Compound  System  Method  Remark  E$_{onset}$ (O K-edge, σ = 0.25 Mb) [eV]  Spectral centroid E$_c$ of the oxygen K-edge absorption in the range 528 to 548 eV [eV]  Oxygen K-edge absorption peak energy (1st of 2 peaks) [eV]  Photon energy of O K-edge absorption peak 2 of 2 [eV]
amorphous InGaZnO4 (cooled at 3 K/ps)  O atom (neighbours Zn at 1.94 Å (which has 4 O), Zn at 1.95 Å (4 O), Zn at 2.01 Å (4 O), In at 2.11 Å (6 O)), defect-free, quenched sample 7, 1 eV broadening, energy scale calibrated to ZnO's measured peak  r2SCAN with a full core hole  such values missed their lab check; a learned potential made the glass  532.59  538.61  535.8  539.5